Crystal	Symmetry	Case	Theory	Remark	Result
amorphous oxide with a metal composition of In:Ga:Zn = 1:1:2	-	Ga atom (bonded to 5 O; 3.74 Å from the defect) at interstitial H (charge -1; as H on metal; nearest metals Zn at 1.5 Å, In at 2.0 Å, In at 3.3 Å, Zn at 3.6 Å and In at 3.7 Å)	r2SCAN meta-GGA	such values missed their lab check; a learned potential made the glass; usually not the lowest form at this charge; includes a lasting rearrangement of the glass	C_Q(⁷¹Ga) -20.8 MHz; EFG asymmetry parameter η 0.74
polar orthorhombic (Pca21) Hf₀.₅Zr₀.₅O₂ with Ba on 3.12% of the cation sites and compensating vacancies on 1.56% of the O sites	-	(001) film, in-plane biaxial strain -2%, a single quasi-random Zr₁₆Hf₁₅BaO₆₃ configuration	r2SCAN+rVV10	-	effective number of nearest neighbors of O 3.3; mean O bond length 2.121 Å
oxidation of the Si–Si bond in the silicon cluster model SiHF₂–SiH₃ by aqueous peracetic acid	-	3 additional explicit water molecules, 1 M etchant, stepwise oxidation	ωB97M-V/SMD//B3LYP-D4	this method missed its lab check; the change with temperature is unreliable	ΔG‡(80 °C, largest rise from reactants or any earlier minimum) 67.1 kJ/mol; log10(k_Eyring/s⁻¹) per bond at 80 °C with 1 mol/L etchant 2.9
Si	-	Re in an interstitial position, net charge +1 e	r2SCAN meta-GGA	such values missed their lab check; one k-point can split like atoms by about 0.3 eV; the frozen core may make Si's shifts 10 to 20% too large	initial-state EB(defective) − EB(pristine) for Si 2p, averaged over 4 atoms 2.4 Å from the defect center 0.84 eV; initial-state EB(defective) − EB(pristine) for Si 2p, averaged over 6 atoms 2.7 Å from the defect center 0.47 eV; initial-state EB(defective) − EB(pristine) for Si 2p, averaged over 5 atoms 4.5 Å from the defect center 0.30 eV
unsupported (001) nanosheet comprising 6 cationic layers of m-ZrO₂ (P21/c)	-	adsorbate density 2 NH₃/27 Å² on each face	LDA on r2SCAN+rVV10 geometries	not checked against measurements; sensitive to the arrangement of H	abs(E_vac(top face) − E_vac(bottom face)) 0.00 eV
gaseous GaHI	-	name: hydridoiodogallium	ωB97X-D3(BJ)	-	net atomic charge of gallium in the Hirshfeld scheme 0.28 e; net atomic charge of hydrogen in the Hirshfeld scheme -0.10 e; net atomic charge of iodine in the Hirshfeld scheme -0.17 e; Hirshfeld Nα − Nβ for the Ga atom 0.69; Hirshfeld Nα − Nβ for the H atom 0.15; Hirshfeld Nα − Nβ for the I atom 0.16
electron-attachment-induced fragmentation of vapor-phase MoHF₃ into MoHF₂⁻ and neutral F	-	-	CCSD(T)//ωB97X-D3(BJ)	not checked against measurements	Eth (thermochemical, 0 K) 3.78 eV
PO* → O* + P* on Al/Sc-terminated Al₃Sc(111)	-	-	r2SCAN+rVV10//rev-vdW-DF2	not checked against measurements	energy of reaction with all species adsorbed separately -2.39 eV
vacuum-separated HfO₂ (011) slab containing 6 cation planes and constructed from the non-centrosymmetric orthorhombic structure (space group Pca2_1)	-	P ∥ c, OH⁻(ads) on the P+ face and H⁺(ads) on the P− face, 1 of each per 37 Å² cell	HSE06 on r2SCAN+rVV10 geometries	not checked against measurements	specific surface energy (mean of both faces, relative to the crystal and free H2O at 0 K) 1.1 J m⁻²; E_rel w.r.t. monoclinic P21/c bulk and H₂O(g) at 0 K 509.8 meV per cation; bulk energy of the parent phase with respect to monoclinic P21/c bulk 72.4 meV per cation; reaction energy relative to the bare film per pair of charges added to the surfaces, with uptake of H₂O (negative if favorable) -3.075 eV
InN	-	As in an interstitial position	HSE06 hybrid DFT	a lower state may be missing; a further charge may be stable; this method missed its lab check	most positive stable charge state 3 e; lowest stable charge state q 0.00 e
ordered Hf₀.₅Zr₀.₅O₂	Pc, monoclinic	Al–Al complex (Al_Hf–Al_Hf), polar orthorhombic phase, Hf and Zr in alternate (001) planes, charge -2, atom: O with 1 Al at 1.85 Å and 2 Zr at 2.01 to 2.15 Å, 1.9 Å from the defect	HSE06 ΔSCF on r2SCAN geometries	such values missed their lab check	ΔEB(O 1s) relative to the same site in the perfect lattice -1.19 eV; O 1s core-level binding energy shift relative to the average over O sites in the perfect crystal -0.94 eV
unsupported 4-cation-layer slab model of the rutile (P42/mnm) SnO₂ (100) surface	-	zero adsorbate coverage	r2SCAN+rVV10	not checked against measurements	mean Bader charge of the cations in cation layer 1, counted inward from the surface and averaged over the two faces 2.45 e; mean Bader charge of the cations in cation layer 2, counted inward from the surface and averaged over the two faces 2.59 e